Crystal  Space group  System  Method  Remark  Result
W  No. 229  randomly distributed substitutional Pt on W sites, 12.0 per 100 lattice sites  PBEsol  -  root mean square deviation (RMSD) of atomic positions from the lattice sites 0.09 Å; largest eigenvalue of the strain tensor relative to the volume-matched perfect crystal, in any cell, accurate to within 2 points 0.6 %
Ta  Im-3m  randomly placed Ti atoms on Ta sites, 6.0 per 100 lattice sites  PBEsol  -  root mean square deviation (RMSD) of atomic positions from the lattice sites 0.01 Å; largest eigenvalue of the strain tensor relative to the volume-matched perfect crystal, in any cell, accurate to within 2 points 0.4 %
Mo  No. 229  randomly distributed substitutional S on Mo sites, 6.0 per 100 lattice sites  PBEsol  -  root mean square deviation (RMSD) of atomic positions from the lattice sites 0.09 Å; largest eigenvalue of the strain tensor relative to the volume-matched perfect crystal, in any cell, accurate to within 2 points 0.4 %
TiAl  No. 123  O atoms dispersed at random in the lattice interstices, 5.9 per 100 lattice sites  PBEsol  -  root mean square deviation (RMSD) of atomic positions from the lattice sites 0.09 Å; largest eigenvalue of the strain tensor relative to the volume-matched perfect crystal, in any cell, accurate to within 2 points 0.4 %; average number of aluminum atoms coordinating an interstitial 1.2; average number of titanium atoms coordinating an interstitial 4
Al2La  No. 227  vacancies created by randomly removing Al atoms, 5.9 per 100 lattice sites, or 9% of the Al sites  PBEsol  -  root mean square deviation (RMSD) of atomic positions from the lattice sites 0.04 Å; largest eigenvalue of the strain tensor relative to the volume-matched perfect crystal, in any cell, accurate to within 2 points 0.2 %
CuAl2  No. 140  randomly distributed substitutional Mo on Al sites, 11.9 per 100 lattice sites, or 18% of the Al sites  PBEsol  a cell changed shape, which a film might not allow  root mean square deviation (RMSD) of atomic positions from the lattice sites 0.22 Å; largest eigenvalue of the strain tensor relative to the volume-matched perfect crystal, in any cell, accurate to within 2 points 3.3 %
Al3Sc  No. 221  randomly distributed substitutional Zn on Al sites, 2.9 per 100 lattice sites, or 4% of the Al sites  PBEsol  -  root mean square deviation (RMSD) of atomic positions from the lattice sites 0.01 Å; largest eigenvalue of the strain tensor relative to the volume-matched perfect crystal, in any cell, accurate to within 2 points 0.1 %
Rh  Fm-3m  randomly placed Cu atoms on Rh sites, 12.0 per 100 lattice sites  PBEsol  -  root mean square deviation (RMSD) of atomic positions from the lattice sites 0.02 Å; largest eigenvalue of the strain tensor relative to the volume-matched perfect crystal, in any cell, accurate to within 2 points 0.1 %
Co2Si  No. 62  vacancies created by randomly removing Co atoms, 6.2 per 100 lattice sites, or 9% of the Co sites, begun with parallel moments  PBEsol  -  root mean square deviation (RMSD) of atomic positions from the lattice sites 0.10 Å; largest eigenvalue of the strain tensor relative to the volume-matched perfect crystal, in any cell, accurate to within 2 points 1.0 %
CoSi2  No. 225  randomly distributed substitutional Zn on Co sites, 2.9 per 100 lattice sites, or 9% of the Co sites  PBEsol  -  root mean square deviation (RMSD) of atomic positions from the lattice sites 0.07 Å; largest eigenvalue of the strain tensor relative to the volume-matched perfect crystal, in any cell, accurate to within 2 points 0.2 %
Cu  Fm-3m  randomly placed W atoms on Cu sites, 2.9 per 100 lattice sites  PBEsol  -  root mean square deviation (RMSD) of atomic positions from the lattice sites 0.04 Å; largest eigenvalue of the strain tensor relative to the volume-matched perfect crystal, in any cell, accurate to within 2 points 0.6 %
NiAl  No. 221  randomly distributed substitutional Hf on Al sites, 11.8 per 100 lattice sites, or 24% of the Al sites  PBEsol  not fully relaxed  root mean square deviation (RMSD) of atomic positions from the lattice sites 0.14 Å; largest eigenvalue of the strain tensor relative to the volume-matched perfect crystal, in any cell, accurate to within 2 points 1.4 %
Al  Fm-3m  randomly placed Sn atoms on Al sites, 25.0 per 100 lattice sites  PBEsol  the lattice partly rebuilt itself on relaxing; a cell changed shape, which a film might not allow  root mean square deviation (RMSD) of atomic positions from the lattice sites 0.72 Å; largest eigenvalue of the strain tensor relative to the volume-matched perfect crystal, in any cell, accurate to within 2 points 11.5 %